First-principles data

Within DFT (PBE), ordered GdMg0.5Zn0.5 (space group P4/mmm, #123) is found to have a maximum local magnetic moment of 7.13 μ_B, a μ0M of 1.69 T, an abs(P(EF)) of 3 % and a lowest energy among non-FM spin configurations, referenced to FM of 5.6 meV per magnetic atom.
Within G0W0 from r²SCAN, Ag3AsSe3 (space group R3c, #161) (start: r²SCAN) is found to have a G0W0-corrected r2SCAN minimum direct band gap of 2.04 eV and a smallest vertical gap minus band gap by single-shot GW on r2SCAN orbitals of 0.40 eV.
RbBeSiF7 (space group P3m1, #156) was studied in r²SCAN0, where its calculated electronic band gap equals 10.2 eV.
Within r²SCAN+rVV10, Rb2PtN2 (space group Immm, #71) is found to have an average volume per atom of 25 Å³ per atom.
Within DFT (PBE), LaYN2 (space group R-3m, #166) is found to have a shear modulus of elasticity of 87 GPa and a Young's modulus of 216 GPa.
Within DFT (PBE), NaLiWO4 (space group Imma, #74) is found to have a formation energy per atom of -2.2 eV per atom.
NaAuSi (space group Imma, #74) was studied in r²SCAN+rVV10, where its magnetization M equals 0.0 Bohr magnetons per atom.
Bi8Te3 (space group R-3m, #166) was studied in DFT (PBE), where its formation energy per atom equals -0.1 eV per atom.
Ni3Fe2Te2O12 (space group P1) was studied in DFT (r2SCAN), where its average volume per atom equals 11 Å³ per atom.
TiAgZn (space group P63/mmc, #194) was studied in DFT (PBEsol), where its formation energy per atom equals -0.1 eV per atom.
Cu2IO6 (space group P21212, #18) was studied in DFT (r2SCAN), where its formation energy per atom equals -0.4 eV per atom.
Within DFT (PBE), MnFeGe3 (space group P3m1, #156) is found to have a calculated electronic band gap of 0.0 eV.
Cr3TiV2O12 (space group Cm) was studied in r²SCAN+U, where its density ρ equals 4.63 g/cm^3 and its ΔE vs. competing phases equals 35 meV atom⁻¹.
cubic perovskite RbPbF3 (space group Pm-3m, #221) was studied in r²SCAN+rVV10, where its density ρ equals 5.35 g/cm^3, its ΔE vs. competing phases equals 86 meV atom⁻¹ and its cohesive energy equals 3.97 eV per atom.
SrAgP (space group I41md, #109) was studied in DFT (r2SCAN), where its magnetization M equals 0.0 Bohr magnetons per atom.
Within DFT (r2SCAN), CaYCo2O6 (space group Amm2) is found to have a formation energy per atom of -2.3 eV per atom.
Within DFT (r2SCAN), DyAsTe (space group Pnma, #62) is found to have a density ρ of 8.00 g/cm^3 and a ΔE vs. competing phases of -22 meV atom⁻¹.
Within DFT (r2SCAN), Cu2NiO3 (space group C2, #5) is found to have a density ρ of 6.74 g/cm^3, a ΔE vs. competing phases of 50 meV atom⁻¹ and a cohesive energy of 4.35 eV per atom.
NaNiMn2O6 (space group Cmcm, #63) was studied in DFT (r2SCAN), where its average volume per atom equals 12 Å³ per atom.
ZnCN2 (space group I-42d) was studied in r²SCAN+D4, where its formation energy per atom equals -0.2 eV per atom.
CrTi2O6 (space group C2/m, #12) was studied in r²SCAN+U, where its average volume per atom equals 10 Å³ per atom.
Within DFT (r2SCAN), Cs2Tc3FeAs4 (space group P4/nmm, #129) is found to have a formation energy per atom of -0.4 eV per atom.
Cs2AgF6 (space group Cmcm, #63) was studied in DFT (r2SCAN) (remark: the magnetic order is undecided), where its magnetization M equals 0.1 Bohr magnetons per atom.
TiMnPt (space group Pnma, #62) was studied in DFT (r2SCAN), where its magnetization M equals 1.0 Bohr magnetons per atom.
Within r²SCAN+D4, S2O3Cl4 (space group P-1, #2) is found to have a formation energy per atom of -0.7 eV per atom.
YMn2O4 (space group P21/m) was studied in DFT (r2SCAN), where its formation energy per atom equals -2.7 eV per atom.
Within r²SCAN+rVV10, Sr3Pd4Pt2Zn6 (space group I4/mmm, #139) is found to have a formation energy per atom of -0.6 eV per atom.
Within hybrid DFT (HSE06), Ra2LaTaO6 (space group I4/m) is found to have a formation energy per atom of -3.1 eV per atom.
Within hybrid DFT (HSE06), NH4F-I is found to have a magnetization M of 0.0 Bohr magnetons per atom.
Within DFT (PBE), InAs (space group R3m, #160) is found to have a magnetization M of 0.0 Bohr magnetons per atom.
Ca4YAs3 (space group I4/mcm, #140) was studied in DFT (PBE), where its density ρ equals 3.71 g/cm^3, its ΔE vs. competing phases equals 112 meV atom⁻¹, its cohesive energy equals 3.62 eV per atom and its D(EF) equals 0.49 per eV per atom.
Within r²SCAN+U, Mg2SnVO6 (space group P1, #1) is found to have an average volume per atom of 11 Å³ per atom.